Computed values

Formula, Space group, Case, Functional, Result
clinocervantite (SbO₂), -, +1.5% [100] uniaxial strain, DFT-PBEsol, longest center-to-vertex distance in the Sb coordination polyhedron 2.219 angstrom; average transverse strain -0.294 %
In₃PSb₂, "Imm2, #44", -0.75% [100] uniaxial strain, DFT-PBEsol, longest center-to-vertex distance in the Sb coordination polyhedron 2.823 angstrom; average transverse strain 0.209 %
Sb₂Se₃, "Pnma, #62", +0.75% [010] uniaxial strain, PBE+D3(BJ), longest center-to-vertex distance in the Sb coordination polyhedron 3.112 angstrom; average transverse strain -0.249 %
Ag₃Sb, "Pmm2, #25", "(001) biaxial strain, ε = +0.5%", DFT-r2SCAN, longest center-to-vertex distance in the Sb coordination polyhedron 3.252 angstrom; strain perpendicular to the (001) plane -0.667 %
BiSbSeTe₂, "P2₁/m, #11", "(010) biaxial strain, ε = +1.6%", PBE+D3(BJ), longest center-to-vertex distance in the Sb coordination polyhedron 3.285 angstrom; strain perpendicular to the (010) plane -0.849 %
Ga₃PAsSb, "Imm2, #44", +1.2% [001] uniaxial strain, DFT-PBEsol, longest center-to-vertex distance in the Sb coordination polyhedron 2.595 angstrom; average transverse strain -0.362 %
HfWSbP, "Imm2, #44", "(001) biaxial strain, ε = +1.2%", DFT-PBE, longest center-to-vertex distance in the Sb coordination polyhedron 2.895 angstrom; strain perpendicular to the (001) plane -1.260 %
Zr₆AlSb, "C2/m, #12", "(001) biaxial strain, ε = -1%", DFT-PBEsol, longest center-to-vertex distance in the Sb coordination polyhedron 3.196 angstrom; strain perpendicular to the (001) plane 1.365 %
Pd₂InSb, "Pmma, #51", "(010) biaxial strain, ε = +1%", DFT-PBE, longest center-to-vertex distance in the Sb coordination polyhedron 2.786 angstrom; strain perpendicular to the (010) plane -1.311 %
Ga₆AlSb₇, "Imm2, #44", "(001) biaxial strain, ε = -0.5%", DFT-r2SCAN, longest center-to-vertex distance in the Sb coordination polyhedron 2.669 angstrom; strain perpendicular to the (001) plane 0.439 %
InAlPSb, "Pmm2, #25", "(001) biaxial strain, ε = -1%", DFT-PBE, longest center-to-vertex distance in the Sb coordination polyhedron 2.783 angstrom; strain perpendicular to the (001) plane 0.990 %
Ga5AsSb4, Imm2, -0.75% uniaxial strain along [100], DFT-PBE, longest center-to-vertex distance in the Sb coordination polyhedron 2.694 angstrom; average transverse strain 0.169 %
Bi₂Sb₄Se₂Te₇, "Cm, #8", "(100) biaxial strain, ε = -1.5%", PBE+D3(BJ), longest center-to-vertex distance in the Sb coordination polyhedron 3.210 angstrom; strain perpendicular to the (100) plane 0.823 %
Ni₈As₆BiSb, "Fmm2, #42", +3% [001] uniaxial strain, DFT-PBE, longest center-to-vertex distance in the Sb coordination polyhedron 2.586 angstrom; average transverse strain -1.045 %
La₂Au₃Sb, "Pmm2, #25", "(001) biaxial strain, ε = +0.5%", DFT-PBE, longest center-to-vertex distance in the Sb coordination polyhedron 2.780 angstrom; strain perpendicular to the (001) plane -0.455 %
InAlGa₃Sb₅, "Pm, #6", +3% [001] uniaxial strain, DFT-PBEsol, longest center-to-vertex distance in the Sb coordination polyhedron 2.853 angstrom; average transverse strain -0.646 %
Ni3Sn2Sb2, C2/m, +1% biaxial strain in the (100) plane, DFT-PBEsol, longest center-to-vertex distance in the Sb coordination polyhedron 2.679 angstrom; strain perpendicular to the (100) plane -1.019 %
Au₃In₅Sn₃Sb, "Amm2, #38", "(001) biaxial strain, ε = -1.5%", DFT-PBEsol, longest center-to-vertex distance in the Sb coordination polyhedron 3.127 angstrom; strain perpendicular to the (001) plane 2.191 %
Ga₇AlSb₈, "Pmm2, #25", "(001) biaxial strain, ε = -2.4%", DFT-PBEsol, longest center-to-vertex distance in the Sb coordination polyhedron 2.643 angstrom; strain perpendicular to the (001) plane 2.203 %
Ga₄PAs₂Sb, "Amm2, #38", -1% [010] uniaxial strain, DFT-PBE, longest center-to-vertex distance in the Sb coordination polyhedron 2.614 angstrom; average transverse strain 0.222 %
In₃AlSb₄, "Cm, #8", "(010) biaxial strain, ε = +3%", DFT-r2SCAN, longest center-to-vertex distance in the Sb coordination polyhedron 2.922 angstrom; strain perpendicular to the (010) plane -1.702 %
GeSb₂Se₂Te₂, "Imm2, #44", at a pressure of 2 GPa, DFT-PBEsol, longest center-to-vertex distance in the Sb coordination polyhedron 3.182 angstrom; volume change -4.375 %
Ni₂GaSb, "Pmn2₁, #31", -, DFT-PBEsol, longest center-to-vertex distance in the Sb coordination polyhedron 2.593 angstrom
Sb4SeTe5, Cm, at 4 GPa, r2SCAN+D3(BJ), longest center-to-vertex distance in the Sb coordination polyhedron 3.186 angstrom; volume change -11.91 %
BAl₃Sb₄, "Pmm2, #25", -, DFT-PBEsol, longest center-to-vertex distance in the Sb coordination polyhedron 3.159 angstrom
orthorhombic ZnSb, "Pbca, #61", at a pressure of 2 GPa, DFT-PBEsol, longest center-to-vertex distance in the Sb coordination polyhedron 2.827 angstrom; volume change -3.190 %
InGa6Sb7, Imm2, +0.75% uniaxial strain along [010], DFT-PBEsol, longest center-to-vertex distance in the Sb coordination polyhedron 2.811 angstrom; average transverse strain -0.184 %
MgSbF₅, "P2₁/c, #14", "(010) biaxial strain, ε = +1.6%", DFT-PBE, longest center-to-vertex distance in the Sb coordination polyhedron 2.328 angstrom; strain perpendicular to the (010) plane -1.137 %
SbGaS2Te, Imm2, at 4 GPa, DFT-r2SCAN, longest center-to-vertex distance in the Sb coordination polyhedron 2.810 angstrom; volume change -14.14 %
BiSbO₄, "Cmmm, #65", +1.6% [010] uniaxial strain, DFT-PBE, longest center-to-vertex distance in the Sb coordination polyhedron 2.102 angstrom; average transverse strain -0.153 %
InGa3Al2Sb6, Cm, -1.6% uniaxial strain along [010], DFT-PBEsol, longest center-to-vertex distance in the Sb coordination polyhedron 2.788 angstrom; average transverse strain 0.398 %
As3Sb, Pm, +1.6% uniaxial strain along [001], DFT-PBEsol, longest center-to-vertex distance in the Sb coordination polyhedron 3.101 angstrom; average transverse strain -0.081 %